Calculated properties

| Crystal | Space group | Functional | Spectral width of the indefinite-permittivity range [eV] | Interband ε2 averaged over 800–2500 nm |
|---|---|---|---|---|
| SrMg3Pd2 | P6/mmm | r2SCAN meta-GGA | 0.00 | 30 |
| Zn6Ga12Sn | R-3m | r2SCAN meta-GGA | 0.00 | 109 |